When orthorhombic CaCl2 (#58) is calculated with PBEsol (remark: without LO-TO splitting), the top zone-centre optical mode is 246 cm^-1.

When TaRuCo2 intermetallic (#123) is calculated with PBEsol, the Debye temperature from elastic wave velocities is 463.9 K.